Calculated properties

Compound & Symmetry & Case & Method & Remark & Result \\
\hline
MgCd$_3$SeTe$_3$ & R3m & neutral Se antisite on the Te site (SeTe) (site 1 of 3), 32-atom cell, μ$_i$ = μ$_i$(pure element) & LAK & doubtful: it includes the strain energy of another functional's geometry & formation energy E$_f$ -0.7 eV \\
BaMg$_2$AgSi(100) surface & I4mm & 4.5 Å thick film & vdW-DF2 & doubtful: it includes the strain energy of another functional's geometry & γ$_{surf}$ 0.6 J/m^2 \\
Y$_2$NiZn & - & thin (110)-oriented layer, approx. thickness 10 Å, Cu instead of the outermost Y & GGA-PBEsol & - & DOS within ~0.2 eV of E$_F$ 0.557 states/eV per atom \\
B2 VTc & - & Fe at the Tc position ($\mathrm{Fe_{Tc}}$), substituted fraction x = 1/16 & PET-OMat-S (machine-learned potential) & - & ΔE$_{sub}$ 0.5 eV \\
Al$_2$PSb(11$\bar{2}$0) surface & R3m & 10.3 Å thick film & HSEsol & - & computed lowest direct bandgap 1.420 eV \\
Pd$_7$InSb$_2$As$_2$ & C2/m & - & r2SCAN meta-GGA & - & atomic volume 19 Å3/atom \\
SrPdZnGa & R3m & - & WC & - & DOS within ~0.4 eV of E$_F$ 0.468 states/eV per atom \\
Nb$_3$CrFe$_8$ & Cm & Co at the Fe position (CoFe) (site 1 of 4), substituted fraction x = 1/24 & GGA-PBEsol & doubtful & DOS within ~0.4 eV of E$_F$ 1.308 states/eV per atom; electron spin polarization in an energy window around E$_F$ -4.83 %; cell spin magnetic moment 14.65 μ_B; maximum local spin moment 2.353 μ_B \\
CaMgNi$_3$O$_8$ & Cm & - & GGA-PBEsol & - & atomic volume 10 Å3/atom \\
TiNb & I4/mmm & neutral Nb antisite on the Ti site (NbTi) (next to 6 Nb and 8 Ti), 32-atom host supercell, Ti-rich regime & r2SCAN+D3(BJ) & - & formation energy E$_f$ -0.2 eV \\
ScZnIn(10$\bar{1}$0) surface & P$\bar{6}$2m & 19.7 Å thick film & MS1 & - & DOS within ~0.2 eV of E$_F$ 0.678 states/eV per atom \\
IrCoSi & P4/nmm & Ru at the Ir position (RuIr), substituted fraction x = 1/8 & r2SCAN meta-GGA & - & unit-cell edge length a 3.534 Å; length of lattice vector c 5.832 Å; mean distance between the dopant and its 9 nearest neighbours 2.582 Å; change in average atomic volume -0.169 % \\
Pb$_4$Sn$_2$S$_3$Se$_3$ & Pmm2 & neutral S vacancy (VS) (site 1 of 3), 24-atom cell, μ$_i$ = μ$_i$(pure element) & GGA-PBEsol & - & formation energy E$_f$ 2.1 eV \\
Ni$_{10}$SnSiSe$_4$ & Cmmm & - & r2SCAN-L & - & DOS within ~0.4 eV of E$_F$ 0.605 states/eV per atom \\
Pt$_2$S$_3$Se & - & Te at the S position (TeS) (site 1 of 3) in a sheet, 5.56% Te-doped & HSEsol & doubtful & EA 4.2 eV \\
MgSc$_3$S & Pm$\bar{3}$m & Se at the S position (SeS), 25% Se-doped & r2SCAN+rVV10 & - & DOS within ~0.4 eV of E$_F$ 0.763 states/eV per atom \\